According to r²SCAN, ZrCuAl (space group Imm2) has a ⟨V$_{Bader}$⟩(Zr) of 15.5 Å³, a ⟨V$_{Bader}$⟩(Cu) of 21.1 Å³ and a ⟨V$_{Bader}$⟩(Al) of 13.7 Å³.
According to r²SCAN, Y$_6$AtO$_{12}$ (space group R-3) has a ⟨V$_{Bader}$⟩(Y) of 12.6 Å³, a ⟨V$_{Bader}$⟩(At) of 13.3 Å³ and a ⟨V$_{Bader}$⟩(O) of 14.9 Å³.
According to r²SCAN, BaIr2P2 (space group I4/mmm) has a ⟨V$_{Bader}$⟩(Ba) of 25.6 Å³, a ⟨V$_{Bader}$⟩(Ir) of 18.7 Å³ and a ⟨V$_{Bader}$⟩(P) of 18.4 Å³.
According to r²SCAN, V$_{12}$WAl$_3$ (space group Pmmm) has a ⟨V$_{Bader}$⟩(V) of 12.8 Å³, a ⟨V$_{Bader}$⟩(W) of 22.0 Å³ and a ⟨V$_{Bader}$⟩(Al) of 14.8 Å³.
According to r²SCAN, MgNb$_2$Se$_4$ (space group C2/m) has a ⟨V$_{Bader}$⟩(Mg) of 6.0 Å³, a ⟨V$_{Bader}$⟩(Nb) of 14.4 Å³ and a ⟨V$_{Bader}$⟩(Se) of 27.8 Å³.
At the r²SCAN level, Ca$_2$Ni$_3$Cu$_4$ (space group Fmmm) shows a ⟨V$_{Bader}$⟩(Ca) of 12.4 Å³, a ⟨V$_{Bader}$⟩(Ni) of 14.2 Å³ and a ⟨V$_{Bader}$⟩(Cu) of 16.1 Å³.
At the r2SCAN+rVV10 level, Ba6AuN2 (space group C2/m) shows a ⟨V$_{Bader}$⟩(Ba) of 44.2 Å³, a ⟨V$_{Bader}$⟩(Au) of 54.0 Å³ and a ⟨V$_{Bader}$⟩(N) of 24.0 Å³.
According to r2SCAN+rVV10, NbI$_5$Br (space group Cm) has a ⟨V$_{Bader}$⟩(Nb) of 14.5 Å³, a ⟨V$_{Bader}$⟩(I) of 47.4 Å³ and a ⟨V$_{Bader}$⟩(Br) of 37.8 Å³.
According to r²SCAN, Mg2AuGa2 (space group C2/m) has a ⟨V$_{Bader}$⟩(Mg) of 6.9 Å³, a ⟨V$_{Bader}$⟩(Au) of 31.5 Å³ and a ⟨V$_{Bader}$⟩(Ga) of 24.8 Å³.
At the r²SCAN level, Rb2AgNbO4 (space group I-4) shows a ⟨V$_{Bader}$⟩(Rb) of 25.6 Å³, a ⟨V$_{Bader}$⟩(Ag) of 22.1 Å³, a ⟨V$_{Bader}$⟩(Nb) of 11.8 Å³ and a ⟨V$_{Bader}$⟩(O) of 17.6 Å³.
At the r²SCAN level, Mo2Fe5SiB2 (space group P4/mbm) shows a ⟨V$_{Bader}$⟩(Mo) of 12.9 Å³, a ⟨V$_{Bader}$⟩(Fe) of 10.2 Å³, a ⟨V$_{Bader}$⟩(Si) of 11.2 Å³ and a ⟨V$_{Bader}$⟩(B) of 7.7 Å³.
At the r²SCAN level, Sc$_3$NiAl$_3$Sn$_2$ (space group P-62m) shows a ⟨V$_{Bader}$⟩(Sc) of 12.2 Å³, a ⟨V$_{Bader}$⟩(Ni) of 26.0 Å³, a ⟨V$_{Bader}$⟩(Al) of 13.1 Å³ and a ⟨V$_{Bader}$⟩(Sn) of 34.8 Å³.